Simulation summary

Fe3GaO6 (space group R3), -0.5% biaxial strain in the (0001) plane by GGA-PBE => cell parameter a 5.022 Å, c-axis lattice parameter 13.88 Å, D_calc 5.477 g cm⁻³, avg. NN distance rNN 1.933 Å, smallest first-neighbour distance of iron 1.921 Å, longest Fe–X distance (X = first-shell neighbor) 2.162 Å
tungsten(VI) oxide (space group Cmcm) by GGA-PBE => cell parameter a 5.512 Å, b-axis length 5.537 Å, c-axis lattice parameter 7.537 Å, D_calc 6.694 g cm⁻³, avg. NN distance rNN 1.823 Å, smallest first-neighbour distance of oxygen 1.794 Å; vs lab value: WO3 (P21/c): density = 7.16 g/cm³ (crystalline, approximate)